Computed values

* Ga3InN4 [#8]: PET-MAD-S 1.6+D3(BJ) (machine-learned potential) E_form -0.54 eV per atom
* Zn2PBr [P3m1]: MS2 (remark: doubtful: it includes the strain energy of another functional's geometry) E_form -0.33 eV per atom
* FeS2Te2V [#8]: PBE+D3(BJ) E_form -0.46 eV per atom
* In4AlGa3Se4Te4, sheet: PET-OMAD-S (machine-learned potential) E_form -0.35 eV per atom
* S4SnTa [#10], 2D sheet, 1 layer: rev-vdW-DF2 E_form -0.73 eV per atom
* BiSb3Te6 [#6]: PBE+D3(BJ) E_form -0.15 eV per atom
* CuPt-ordered In2AsSb [R3m]: vdW-DF-C09 (remark: doubtful: it includes the strain energy of another functional's geometry) E_form -0.08 eV per atom
* BaSSe [#9]: SevenNet-0+D3(BJ) (machine-learned potential) E_form -1.51 eV per atom
* HfTi7Si8 [Pm]: DFT-PBE (remark: doubtful: it includes the strain energy of another functional's geometry) E_form -0.77 eV per atom
* N2OSiZr [#9]: DFT-PBE E_form -1.80 eV per atom
* In5As3Sb2 [Imm2]: DFT (LDA) (remark: doubtful: it includes the strain energy of another functional's geometry) E_form -0.14 eV per atom
* eta2-AlCu [C2/m]: MACE-MPA-0 (machine-learned potential) E_form -0.21 eV per atom; vs experiment: formation enthalpy -39.9 kJ/mol, or -0.207 eV/atom (η2)